Calculated properties

LAK on r²SCAN geometries gives an In atom (bonded to 4 O; to 5 O without the defect; 2.63 Å from the defect) at an O vacancy (charge 0; the missing O was bonded to 2 In, 1 Ga and 1 Zn; nearest metals Zn at 1.7 Å, Ga at 1.7 Å, In at 2.6 Å, In at 3.0 Å and In at 3.7 Å) in amorphous oxide with a metal composition of In:Ga:Zn = 3:2:1 (remark: such values missed their lab check, which had only other elements; a learned potential made the glass) a quadrupole coupling C_Q of ¹¹⁵In of -377 MHz.